Calculated properties

When CaCu3Ge2 (C2/m) is calculated with r2SCAN, the crystallographic density Dx is 6.28 g/cc, the atomisation energy per atom is 3.87 eV/atom and the DOS at the Fermi level is 0.427 per eV per atom.